crystal, space group, case, theory, remark, result
AgCu3Ba2O4, C2/m, -, PBEsol, -, V/N 16.7 Å^3/atom
TaSi2C3, Cm, "neutral antisite Ta on the Si sublattice (Ta_{Si}) (site 3 of 4), 36 atoms per supercell", r2SCAN+SOC, -, D(E) averaged from about 0.4 eV below to about 0.4 eV above EF 0.219 states/eV per atom
FeB4 (iron tetraboride), P63/mmc, "O dopant on a B site (O_{B}) (7-fold site), 1-in-32 replacement", PBEsol, -, "cell parameter a 2.858 angstrom; unit-cell edge length c 10.06 angstrom; ⟨dNN⟩ (dopant site, 7-fold coordination) 2.035 angstrom; change in average atomic volume 1.923 %"
Cu3Mg2Ge, R-3m, "Al dopant on a Ge site (Al_{Ge}), 1-in-4 replacement", vdW-DF-cx, doubtful: it includes the strain energy of another functional's geometry, energy of substitution -0.44 eV
Sc6Mg2O (111) surface, Fm-3m, film thickness 15.6 Å, HSE06, -, calculated electronic band gap 0.00 eV
Al6IrLa, P4/mmm, "Ba dopant on a La site (Ba_{La}), 1-in-4 replacement", r2SCAN, -, energy of substitution 1.17 eV
VNbB, I4/mmm, "neutral interstitial N (N_{i}), 30 atoms per supercell", HSEsol, -, D(E) averaged from about 0.4 eV below to about 0.4 eV above EF 0.274 states/eV per atom
GaInS2 (010) surface, P21/m, film thickness 11.0 Å, PBEsol, -, ionization potential 4.89 eV
Al3NiRhIr, P3m1, "Zn dopant on an Al site (Zn_{Al}) (next to 3 Ir, 2 Ni and 3 Rh), 1-in-18 replacement", PET-OMat-S (machine-learned potential), -, energy of substitution 0.96 eV
Ni3PtCo2 (010) surface, Amm2, film thickness 7.7 Å, PBEsol, -, average nearest-neighbor distance ⟨dNN⟩ 2.381 angstrom; z_max − z_min of the slab's atomic positions 6.422 angstrom; shortest nearest-neighbor distance 2.317 angstrom
Fr2Ni3Te4, Fmmm, "(110) surface, 8.6 Å film", r2SCAN+rVV10, -, γ_surf 0.70 J/m^2
Rh3ScY2, -, "slab model of the (010) surface, ≈14-Å-thick layer, film plane {110} in the underlying cubic frame", LDA, doubtful, D(E) averaged from about 0.2 eV below to about 0.2 eV above EF 0.602 states/eV per atom